Computed values

SiCHCH2 adsorbed on Al/Cu-terminated θ-CuAl2(101)
functional: rev-vdW-DF2
C-Si bond length within the adsorbate: 1.90 Å